Calculations on Li7Fe6O13 (R-3) with r2SCAN+U yield a V/N of 8.9 A^3/atom.
With DFT (r2SCAN), we obtain for MnSnF6 (Fm-3m) a density of 3.57 g/cm^3, an energy above the lowest-energy combination of other phases of 9 meV/atom and an E_coh of 4.28 eV atom⁻¹. Measurements on MnSnF6 (LiSbF6 type, R-3) find a density of 3.99 g/cm³ (from X-ray cell).
Calculations on Ba2V3O9 (P21) (species: O2) with r2SCAN+rVV10 yield an O2 release energy of 4.75 eV per molecule and a first-step weight loss due to O2 release of 2.0 %.
Calculations on Rb3SbSe3 (P213) with HSEsol yield a calculated band gap of 3.11 eV.
With r2SCAN+rVV10, we obtain for CsHgI2Br (Pbam) (NM calculation) a V/N of 40.7 A^3/atom.
Calculations on Sr2HfGeO6 (R-3) with DFT (r2SCAN) yield a calculated direct gap Eg^dir of 5.38 eV.
With DFT (r2SCAN), we obtain for Tl4WO5 (Aea2) an E_f of -1.38 eV atom⁻¹.
Calculations on CsK2Bi (Fm-3m) with hybrid DFT (HSE06) yield a calculated direct gap Eg^dir of 1.07 eV.
With DFT (r2SCAN), we obtain for YCoC (P42/mmc) a shear modulus G of 62 GPa and an E of 161 GPa.
Calculations on coesite (SiO2) with r2SCAN0 yield an E_f of -3.08 eV atom⁻¹. In the lab, it shows a formation enthalpy of -216.4 kcal/mol (coesite).
Calculations on CoNi2P (I-4) with DFT-PBE yield a site magnetic moment (max.) of 0.39 Bohr magnetons, a μ0M of 0.00 T, an absolute DOS spin polarization at EF of 0.0 % and an energy gain of the FM state over the most stable alternative spin configuration of -2 meV per magnetic atom.
With r2SCAN+rVV10, we obtain for CuScMoCl7 (P-1) a magnetic moment of 0.00 μB/atom.